rutile TiO2 with 1 Al for Ti and 1 interstitial H in 8 formula units, lowest arrangement found, (101) film clamped to the lattice of RuO2, space group P1, the ideal rutile cell's axes | PBEsol on r2SCAN+rVV10 geometries (remark: this method missed its lab check; for one orientation of the dopants) | optical permittivity along a 6.70 | optical permittivity along b 6.44 | optical permittivity along c 7.54
indium nitride, Ga_In, with the pure elements as reservoirs | r2SCAN with HSE06 band edges (remark: an unsure finite-size correction; not checked against measurements) | formation energy with Fermi level in mid gap -0.79 eV | most stable charge with Fermi level in mid gap 0.00 e
BH3 adsorbate on NH2/NH-terminated β-Si3N4(0001) (6.0 NH2 nm⁻², 6.0 NH nm⁻²), coverage 0.67 per nm², intact | RPBE-D3//r2SCAN+rVV10 (remark: not checked against measurements; counts from the monomer, though the vapour can be largely dimers) | adsorption energy (negative if bound) -1.72 eV
bare copper(111), reaction [C4H10O3P]* + MoO2Cl2 → Cl* + [C4H10O3P]MoO2Cl* at a full inhibitor layer of butylphosphonic acid (bound by BuPO3H2 → PC4H10O3* + ½ H2; 5.4 per nm²), 1.48 nm² cell | r2SCAN+rVV10 (remark: not checked against measurements; a higher saddle may lie on the way; from a constrained structure, not a true saddle; the top may be a constrained point on the way into the layer) | transition-state energy (relative to the separated reactants) 0.70 eV
the reaction Al(CH3CH(CH2)CH3)2* + TiCpCl3* → Al(CH3CH(CH2)CH3)2Cl* + TiCpCl2* on Al-terminated γ-TiAl(110) | optB88-vdW//rev-vdW-DF2 (remark: the same calculation in rev-vdW-DF2 missed its lab check; only an estimate, as no saddle converged) | activation barrier from the separately adsorbed reactants 0.47 eV
monoclinic Nb12O29 | RPBE//rev-vdW-DF2 (remark: has imaginary modes; open d shells are described poorly without a U; only collinear orders in a small cell were searched) | net magnetic moment per formula unit 1.2 μB | largest atomic moment 0.16 μB
quartz (silica) [P3221, #154], (As_Si–C_Si) defect complex, charge +1 | r2SCAN meta-GGA (remark: such values missed their lab check) | initial-state O 1s binding-energy shift from the perfect crystal (one atom 0.9 Å from the defect's centre) 0.24 eV | initial-state O 1s binding-energy shift from the perfect crystal (one atom 2.1 Å from the defect's centre) 2.79 eV | initial-state O 1s binding-energy shift from the perfect crystal (one atom 2.4 Å from the defect's centre, the lower in value of 2 sorts there) 2.75 eV | initial-state O 1s binding-energy shift from the perfect crystal (one atom 2.4 Å from the defect's centre, the higher in value of 2 sorts there) 2.87 eV | initial-state O 1s binding-energy shift from the perfect crystal (one atom 2.5 Å from the defect's centre) 1.51 eV | initial-state O 1s binding-energy shift from the perfect crystal (one atom 3.0 Å from the defect's centre) 1.57 eV
decomposition of surface-bound CH3C(CH2)CH3 to surface-bound CH3C(CH)CH3 and hydrogen adatom on Ru(0001) | optB88-vdW//rev-vdW-DF2 (remark: not checked against measurements) | reaction energy (each species adsorbed separately) -0.31 eV